Formula  Space group  System  Theory  Density of states within about 0.4 eV of the Fermi energy [states/eV per atom]
P-Ti3AlC  -  neutral O_i, 40-atom cell  LAK  0.582
Hf2CSi  #31  -  rev-vdW-DF2  0.435
Si2CGe  #156  Ga_Si (next to 1 Ge and 3 Si), 25% Ga  LDA  0.184
La5Sb3  #193  -  BLYP  1.040